Calculated properties

| formula | case | functional | remark | result |
|---|---|---|---|---|
| Mn at the coincidence interface of Rh(111) with two sheets of graphene | a single solute atom per 0.81 nm², 13:16 in-plane cell ratio, misoriented by 13.9°, graphene strained -1.6%/-1.6% | r2SCAN+rVV10 | the same calculation in r2SCAN missed its lab check; an idealized interface, with no sites tried inside the graphene; the host has moments that may be an artifact | Rice-Wang change in the work of separation per solute atom (negative if embrittling) (solute on the graphene fracture surface) 4.21 eV; change in the work of separation per area (solute on the graphene fracture surface) 0.84 J/m² |
| solute Au at the Mo(110)/bcc-Ta(110) CSL heterointerface | areal solute density 1/0.63 nm⁻², commensurate 9:8 surface cells, θ = 19.5°, ε(Ta) = 1.1%, 1.1% | RPBE | the same calculation in r2SCAN missed its lab check; an idealized interface, with no sites tried inside the Ta; an atom of the conductor has entered the other material | Rice-Wang change in the work of separation per solute atom (negative if embrittling) (solute on the Mo fracture surface) -2.01 eV |
| La-doped Σ3 (111)[11̄0] symmetric tilt grain boundary of fcc Cu | 1 solute atom per 0.66 nm² | r²SCAN | only its sign was checked against measurements | Rice-Wang change in the work of separation per solute atom (negative if embrittling) (solute at its most stable site on either fracture surface) -3.45 eV; change in the work of separation per area (solute at its most stable site on either fracture surface) -0.83 J/m² |